Calculated properties

* near-interface V_Ga for Si3N4 on polar-face Al0.25Ga0.75N, depth 3.2 Å in Al0.25Ga0.75N from interface 1 between metal-polar (0001) Al0.25Ga0.75N and Si3N4: HISS (remark: one site in one model; the defect moves or rebonds away from this site; the same calculation in HSE06 missed its lab check) +4/+3 trap level above the Al0.25Ga0.75N valence band edge 0.61 eV, +3/0 trap level above the Al0.25Ga0.75N valence band edge 1.21 eV
* near-interface V_Ga for SiO2 on polar-face Al0.25Ga0.75N, interface 1, metal-polar (0001) surface of Al0.25Ga0.75N adjoining SiO2: site 5.8 Å within Al0.25Ga0.75N, bonded to 4 N: TASK (remark: one site in one model; one charge is only metastable; the defect moves or rebonds away from this site; includes a wider rearrangement of the stack; not converged with the cell's size; an unsure charge correction; the same calculation in HSE06 missed its lab check) +4/+3 trap level above the Al0.25Ga0.75N valence band edge -0.31 eV